With PBEsol ΔSCF on r2SCAN geometries, we obtain for the vacancy-Lu pair (V_O–Lu_Hf) in monoclinic hafnia in P2_1/c (charge +1, on the O site with 3 Hf at 2.04 to 2.14 Å, atom: O with 2 Hf at 1.99 to 2.10 Å and 1 Lu at 2.21 Å, 2.2 Å from the defect) (remark: such values missed their lab check) an O 1s BE shift referenced to the same crystallographic site in the pristine host of 0.21 eV and an O 1s core-level binding energy shift relative to the average over O sites in the perfect crystal of -0.03 eV.

Calculations on an O atom (of a hydroxyl; neighbours In at 2.15 Å (which has 6 O), In at 2.17 Å (5 O), In at 2.40 Å (6 O); H at 0.994 Å; 0.99 Å from the defect) at interstitial H (charge +1; as a hydroxyl; nearest metals In at 2.6 Å, Ga at 2.6 Å, In at 2.7 Å, In at 3.1 Å and In at 3.2 Å) in amorphous In-Ga-Zn-O (In:Ga:Zn = 2:1:3) with HSE06 ΔSCF on r2SCAN geometries (remark: a learned potential made the glass; includes a lasting rearrangement of the glass; without the cell's charged background, about 0.2 eV higher per unit of positive charge) yield an O 1s XPS binding energy shift vs. the mean over O atoms in the defect-free film of 1.27 eV.